Calculations on the (10-10) surface of Y2Fe3Si (P63/mmc) (8.8 Å film) with PBEsol yield a mean distance to the nearest neighbour of 2.542 Å, a distance between the film's outermost nuclei of 7.681 Å and a shortest distance between two atoms of 2.340 Å.